Simulation summary

Compound & Space group & Theory & Result \\
\hline
Cs2PdSe8 & I41/acd & r2SCAN+rVV10 & mean Cs Bader volume 39.1 Å^3; mean Pd Bader volume 24.4 Å^3; mean Se Bader volume 31.4 Å^3 \\
Ga2La3Ru & Pnma & r2SCAN & mean La Bader volume 26.2 Å^3; mean Ru Bader volume 25.2 Å^3; mean Ga Bader volume 28.9 Å^3 \\
PtSbSe & P3m1 & r2SCAN & mean Pt Bader volume 21.0 Å^3; mean Sb Bader volume 22.3 Å^3; mean Se Bader volume 22.8 Å^3 \\
RuIr3 & Pm-3m & r2SCAN & mean Ru Bader volume 12.5 Å^3; mean Ir Bader volume 14.5 Å^3 \\
GeNi4P3Sr2 & P4mm & r2SCAN & mean Sr Bader volume 17.8 Å^3; mean Ni Bader volume 12.9 Å^3; mean Ge Bader volume 20.1 Å^3; mean P Bader volume 20.7 Å^3 \\
InNb4S8 & P6_3/mmc & r2SCAN & mean In Bader volume 15.8 Å^3; mean Nb Bader volume 13.2 Å^3; mean S Bader volume 23.7 Å^3 \\
Ca2YRh4Sb3 & P-4m2 & r2SCAN & mean Ca Bader volume 14.6 Å^3; mean Y Bader volume 15.4 Å^3; mean Rh Bader volume 24.0 Å^3; mean Sb Bader volume 25.4 Å^3 \\
BaF10Zr2 & C2/c & r2SCAN & mean Ba Bader volume 24.6 Å^3; mean Zr Bader volume 9.7 Å^3; mean F Bader volume 15.3 Å^3 \\
C3Ge3Nb2V4 & C2/c & r2SCAN & mean Nb Bader volume 12.6 Å^3; mean V Bader volume 9.1 Å^3; mean Ge Bader volume 18.7 Å^3; mean C Bader volume 11.1 Å^3 \\
CH6Br3HgP & P1 & r2SCAN+rVV10 & mean Hg Bader volume 23.7 Å^3; mean C Bader volume 13.6 Å^3; mean P Bader volume 8.3 Å^3; mean H Bader volume 7.9 Å^3; mean Br Bader volume 38.2 Å^3 \\
ordered Ba0.5Sr0.5Ir & Amm2 & r2SCAN & mean Ba Bader volume 29.1 Å^3; mean Sr Bader volume 21.7 Å^3; mean Ir Bader volume 33.6 Å^3 \\
Y3RhPt2InSn2 & Amm2 & r2SCAN & mean Y Bader volume 15.1 Å^3; mean Rh Bader volume 21.8 Å^3; mean Pt Bader volume 28.4 Å^3; mean In Bader volume 22.0 Å^3; mean Sn Bader volume 23.2 Å^3 \\
Ba3In4 & Immm & r2SCAN & mean Ba Bader volume 33.8 Å^3; mean In Bader volume 43.5 Å^3 \\
ClIrTe2 & R3m & r2SCAN+rVV10 & mean Ir Bader volume 21.1 Å^3; mean Te Bader volume 28.1 Å^3; mean Cl Bader volume 34.2 Å^3 \\
BrCeN & P4/nmm & r2SCAN+rVV10 & mean Ce Bader volume 17.7 Å^3; mean N Bader volume 12.2 Å^3; mean Br Bader volume 31.8 Å^3 \\
Br6KLaPb & P-31c & r2SCAN+rVV10 & mean K Bader volume 22.4 Å^3; mean Pb Bader volume 25.3 Å^3; mean La Bader volume 21.8 Å^3; mean Br Bader volume 44.3 Å^3 \\